DFT results

Formula  Space group  Case  Theory  Work function Φ [eV]
Mg3Au2Zn4  C2/m  (010) surface, 6.4 Å film  DFT-HSE06  4.02
V$_2$ZrTe$_6$  -  bismuth substituting for tellurium (next to 2 V and 1 Zr) in a sheet, 1 in 18  DFT-PBEsol  4.69
TiVC  I41md  (110) surface, 4.3 Å film  DFT-r2SCAN  4.04
Mo$_2$WTa  -  (010)-oriented slab, about 9 Å thick (on the ordered crystal's own axes), with Ti for the outermost Mo  rMS-RPBEl  4.60
monoclinic VNbC(010) slab  C2/m  9.0 Å film  r2SCAN+D3(BJ)-ATM  3.38
rhombohedral Ba$_2$NF(10$\bar{1}$0) slab  R$\bar{3}$m  10.2 Å film  DFT-PBEsol  1.89
orthorhombic Cu$_2$Au$_3$Pd$_3$(100) slab  Immm  9.8 Å film  DFT-PBEsol  5.21
tetragonal Au$_2$Sc$_2$Mg(100) slab  P4/mbm  7.6 Å film  DFT-r2SCAN  3.73
Cu$_2$LaP$_2$  -  (10$\bar{1}$1)-oriented slab, about 12 Å thick (on the ordered crystal's own axes), with Zr for the outermost La  DFT-PBEsol  4.89
tetragonal NbTi$_2$Mg(110) slab  P4/mmm  11.7 Å film  DFT-PBEsol  4.31
rhombohedral MgB(11$\bar{2}$0) slab  R$\bar{3}$m  6.2 Å film  DFT-HSE06  4.12
monoclinic Cu$_9$Ag(100) slab  C2/m  8.1 Å film  r2SCAN+D4  4.31